First-principles data

formula, space group, case, method, density of states within about 0.2 eV of the Fermi level [states/eV per atom]
Al4N2PAs, P-42m, -, r²SCAN+rVV10, 0.118
MoOBr2I2, C2/m, -0.75% biaxial strain parallel to (001), HSE, 0.159